Calculated properties

[r2SCAN + T-matrix and Boltzmann transport] InN, As on the N site (As(N)), direction-averaged, at a neutral defect density of 1e20 cm^-3 (remark: this method missed its lab check): LTC at 300 K with the defect modelled solely by its mass difference ΔM = 95.2 W/(m K), phonon thermal conductivity at 300 K with defect-induced force-constant changes but no mass difference = 64.3 W/(m K)
[PBEsol (partly with r2SCAN force constants) + T-matrix and Boltzmann transport] zinc-blende AlP (space group F-43m, #216), Ta on the Al site (Ta(Al)), q = +2, without phonon-carrier scattering (remark: the same calculation in r2SCAN missed its lab check on dopants that give free carriers; the defect's scattering is probably a little low; from a small supercell, whose images affect the defect strongly): lattice contribution to the thermal conductivity at 300 K with 1 × 10¹⁷ defects per cm³ = 81.6 W/(m K), k_L (300 K, defect conc. 1e18 cm⁻³) = 75.4 W/(m K), lattice thermal conductivity at 300 K for a defect concentration of 1 × 10¹⁹ cm⁻³ = 56.6 W/(m K), phononic thermal conductivity at 300 K with 1 × 10²⁰ defects per cubic centimeter = 27.3 W/(m K), k_L (300 K, defect conc. 1e21 cm⁻³) = 8.17 W/(m K)
[HSE06 (partly with r2SCAN force constants) + T-matrix and Boltzmann transport] zinc-blende GaAs (space group F-43m), Nb on Ga's site, charge +1, 1 unpaired electron, no free-carrier scattering, 1e20 defects/cm³ (remark: the same calculation in r2SCAN missed its lab check on dopants that give free carriers; leaves out scattering by the defect's spin or reorientation; from a small supercell, whose images affect the defect strongly): LTC at 300 K with the defect modelled solely by its mass difference ΔM = 43.7 W/(m K)
[HSE06 (partly with r2SCAN force constants) + T-matrix and Boltzmann transport] 4H-SiC, La on the C site (La(C)), 4H, h-site C, charge +2, 1 unpaired electron, La off-site, no free-carrier scattering, 1×10²⁰ cm⁻³, direction-averaged (remark: the same calculation in r2SCAN missed its lab check on dopants that give free carriers; the defect's scattering is probably a little low; leaves out scattering by the defect's spin or reorientation; from a small supercell, whose images affect the defect strongly): phonon thermal conductivity at 300 K with defect-induced force-constant changes but no mass difference = 201 W/(m K)
[r2SCAN + T-matrix and Boltzmann transport] BN (space group F-43m), interstitial Al, charge +1, no free-carrier scattering, 1e20 defects/cm³ (remark: this method missed its lab check on dopants that give free carriers; the defect's scattering is probably a little low): k_L (T = 300 K, boundary scattering length 20 nm) = 46.7 W/(m K), k_L (T = 300 K, boundary scattering length 100 nm) = 92.1 W/(m K), k_L (T = 300 K, boundary scattering length 1000 nm) = 134 W/(m K)
[PBEsol (partly with r2SCAN force constants) + T-matrix and Boltzmann transport] monoclinic ZrO2 (space group P21/c), H on O's site, threefold O site, charge -1, no free-carrier scattering, 1e20 defects/cm³, axes a < b < c (remark: the same calculation in r2SCAN missed its lab check on dopants that give free carriers; the defect's scattering is probably a little low; the change in the bonds probably reaches beyond the atoms calculated; the host's anharmonic force constants fit less well than usual; rough, as an atom is too loosely held to be harmonic; sensitive to a small gap between the defect's levels): lattice contribution to the thermal conductivity parallel to a at 300 K = 8.91 W/(m K), κ_L along b at 300 K = 10.3 W/(m K), lattice thermal conductivity κ_L along c* at 300 K = 7.99 W/(m K)
[r2SCAN + T-matrix and Boltzmann transport] GaSb, H in an interstitial position (H(i)), q = +1, without phonon-carrier scattering (remark: this method missed its lab check on dopants that give free carriers; the defect's scattering is probably a little low; rough, as an atom is too loosely held to be harmonic): lattice contribution to the thermal conductivity at 300 K with 1 × 10¹⁷ defects per cm³ = 36.2 W/(m K), k_L (300 K, defect conc. 1e18 cm⁻³) = 36.0 W/(m K), lattice thermal conductivity at 300 K for a defect concentration of 1 × 10¹⁹ cm⁻³ = 34.3 W/(m K), phononic thermal conductivity at 300 K with 1 × 10²⁰ defects per cubic centimeter = 25.9 W/(m K), k_L (300 K, defect conc. 1e21 cm⁻³) = 12.5 W/(m K)
[HSE06 (partly with r2SCAN force constants) + T-matrix and Boltzmann transport] alpha-Ga2O3, Cl on the O site (Cl(O)), q = +1, w/o free-carrier scattering, directional avg. (remark: the same calculation in r2SCAN missed its lab check on dopants that give free carriers; the defect's scattering is probably a little low): lattice contribution to the thermal conductivity at 300 K with 1 × 10¹⁷ defects per cm³ = 14.7 W/(m K), k_L (300 K, defect conc. 1e18 cm⁻³) = 14.7 W/(m K), lattice thermal conductivity at 300 K for a defect concentration of 1 × 10¹⁹ cm⁻³ = 14.5 W/(m K), phononic thermal conductivity at 300 K with 1 × 10²⁰ defects per cubic centimeter = 13.3 W/(m K), k_L (300 K, defect conc. 1e21 cm⁻³) = 8.82 W/(m K)
[PBEsol (partly with r2SCAN force constants) + T-matrix and Boltzmann transport] β-Si3N4 (space group P63/m, #176), Sr on the Si site (Sr(Si)), charge state -2, off-site Sr (interstitial–vacancy-like), free-carrier scattering neglected, defect concentration 1×10²⁰ cm⁻³ (remark: the same calculation in r2SCAN missed its lab check on dopants that give free carriers; the defect's scattering is probably a little low; this method makes the pure crystal's conductivity far too high): phonon thermal conductivity normal to the c-axis at 300 K = 43.4 W/(m K), lattice thermal conductivity along the c axis at 300 K = 71.2 W/(m K)
[r2SCAN + T-matrix and Boltzmann transport] zinc-blende Ge0.5Si0.5 (space group F-43m, #216), Co on the Ge site (Co(Ge)), ordered host, 1×10²⁰ defects per cm³ in charge state 0, spin 2S = 1 (remark: this method missed its lab check; leaves out scattering by the defect's spin or reorientation; rough, as its electronic state depends on the k-points; the real, disordered material conducts heat much less well): LTC at 300 K with the defect modelled solely by its mass difference ΔM = 121 W/(m K), phonon thermal conductivity at 300 K with defect-induced force-constant changes but no mass difference = 32.4 W/(m K)
[HSE06 (partly with r2SCAN force constants) + T-matrix and Boltzmann transport] wurtzite GaN (space group P63mc), Cu on Ga's site, neutral, 2 unpaired electrons, 1e20 defects/cm³, averaged over directions (remark: the same calculation in r2SCAN missed its lab check; leaves out scattering by the defect's spin or reorientation; rough, as its electronic state depends on the k-points): LTC at 300 K with the defect modelled solely by its mass difference ΔM = 235 W/(m K), phonon thermal conductivity at 300 K with defect-induced force-constant changes but no mass difference = 106 W/(m K)
[HSE06 (partly with r2SCAN force constants) + T-matrix and Boltzmann transport] ZnO, C in an interstitial position (C(i)), q = +1, S = 1/2, no electron-phonon scattering, defect density 1e20 cm⁻³, orientational average (remark: the same calculation in r2SCAN missed its lab check on dopants that give free carriers; the defect's scattering is probably a little low; leaves out scattering by the defect's spin or reorientation; from a small supercell, whose images affect the defect strongly; rough, as an atom is too loosely held to be harmonic): lattice thermal conductivity κ_L at 300 K with the defect modeled as a massless force-constant perturbation = 35.5 W/(m K)